SiGe:Al (F-43m, [Al] = 1.5×10²¹ cm⁻³, 6.25% of the Si sublattice), ordered alloy, periodically repeated neutral dopants, lattice constants fixed at the undoped r2SCAN values by r2SCAN (remark: not checked against measurements) -> difference in Fermi level depth in the valence band (with SOC minus without, undoped host, rigid bands, equal hole count) 0.056 eV
sinoite (Si2N2O), Ni_Si center, ground-state structure at each charge state q by DD-r²SCAN (remark: the supercell may bias an open shell's anisotropy; not checked against measurements) -> dΔE_f/dε for (001) in-plane biaxial strain (positive in tension), q = -1, εF = 0 at the VBM -159 meV/%, dE^f/dε under [100] uniaxial tension, charge state -1, EF = EV -90 meV/%
Ir(111), with a quarter layer of O in fcc hollows (2×2), surface O atom (bonded to Ir, and to W of the adsorbate; 0.8 Å above the adsorbate-free surface's top heavy atom) beside intact adsorbed WF6, coverage 0.98 per nm² by r²SCAN+rVV10 (remark: partly dissociated, with a bond stretched by over 18%; a bond of the surface opens) -> r(O-Ir) 1.99 Å, O(surface)-W(adsorbate) bond distance 1.79 Å
BF3 adsorbed on hydroxylated monoclinic ZrO2(-111), with 4.5 bridging OH per nm², coverage 0.75 per nm², intact by r²SCAN+rVV10 (remark: a bond of the surface opens) -> shortest adsorbate–surface F–Zr distance 2.37 Å, shortest adsorbate–surface B–O distance 1.43 Å, shortest O-H···F hydrogen bond length, from surface H to acceptor F 2.13 Å, maximum change in B–F bond length upon adsorption 0.142 Å
low quartz (SiO2), C_O-Mg_Si complex, charge -1, spin 1/2, about C1 symmetry, nucleus: Si with 3 O at 1.63 to 1.65 Å and 1 C at 1.79 Å, 1.79 Å from the atom with the most spin by DD-PBE0 on HSE06 geometries (remark: the isotropic part lacks core polarization) -> ²⁹Si isotropic hyperfine coupling constant 54.3 MHz, silicon-29 dipolar hyperfine coupling constant (A∥ − A_iso)/2 -5.56 MHz
CF on a clean silicon (100) surface, p(2×2) reconstruction with asymmetric (buckled) dimers, coverage 0.85 per nm², reacted: split into C (on Si) and F (on Si), 1 C-F bond opened by rev-vdW-DF2//r²SCAN+rVV10 (remark: the same calculation in r2SCAN+rVV10 missed its lab check; other products may be lower) -> reactive adsorption energy from the gas (negative if exothermic) -5.58 eV
the reaction SiFI* → SiI* + F* on Si-terminated PtSi(011) (axes b < a < c) by RPBE//rev-vdW-DF2 (remark: not checked against measurements) -> energy of reaction with all species adsorbed separately -0.52 eV
In-Ga-Zn oxide (amorphous, 2:1:1 metal atomic ratio), O atom (bonded to 2 In and 1 Ga; to 2 In, 1 Ga and 1 Zn without the defect; 3.84 Å from the defect) at interstitial H (charge +1; as a hydroxyl; nearest metals In at 2.6 Å, Ga at 2.6 Å, In at 2.6 Å, Ga at 2.6 Å and In at 2.9 Å) by LAK on r²SCAN geometries (remark: such values missed their lab check; a learned potential made the glass; includes a lasting rearrangement of the glass) -> ¹⁷O NMR quadrupolar coupling parameter C_Q 5.30 MHz
HfSiO4 on (001) silicon, Si atom (bonded to 3 Si at 2.35 to 2.39 Å; 0.0 Å from the defect's centre; 0.3 Å into the Si from the interface) at a Si dangling bond (backed by three Si) (charge -1; 0.3 Å into the Si from the interface) in a stack by r²SCAN ΔSCF on HSE06 geometries (remark: atoms' shifts narrowly missed their lab check; one small model of the interface; the frozen core made Si's shifts 12% too large in test molecules) -> ΔBE(Si 2p) vs. the interior mean of defect-free Si -1.38 eV
Ru (P63/mmc, No. 194), (0001) cleavage through a layer of substitutional Be on Ru sites, Be coverage 3.95 atoms nm⁻² or 1 per 4 primitive 1×1 cells, no net cell charge, cleavage through a 2.13 Å interlayer gap by r2SCAN (remark: this method missed its lab check) -> change in relaxed ideal work of fracture per Be atom (energy at the new surface minus that in the bulk, negative if embrittling) -0.80 eV, change in relaxed work of separation ΔW_sep/W_sep,0 relative to the pure crystal -8.8 %
the reaction AlH3(N(CH3)3)* → AlH2(N(CH3)3)* + H* on Al-terminated θ-CuAl2(001) precovered with 2.2 dmap per nm², 1.83 nm² cell, dmap: 1-dimethylamino-2-propoxide by harmonic transition-state theory on rev-vdW-DF2 (remark: this method missed its lab check on clean surfaces' barriers; the saddle has no imaginary mode on a rigid slab; the surface itself rearranges; may be too fast, as any rise to the separated fragments isn't counted) -> base-10 logarithm of the reaction probability per incident gas molecule at 300 °C, if not blocked by the layer -1.9
(3 NH2 + 1 NH3) per 4 top Al atoms on AlN(0001), (benzene)(1,3-cyclohexadiene)ruthenium adsorbed, slab cell with a surface area of 1.00 nm² by r²SCAN+rVV10 (remark: the polar slab has an unscreened field) -> minimum adsorbate–surface H–H distance 2.10 Å, Q_Bader(adsorbate) -0.01 e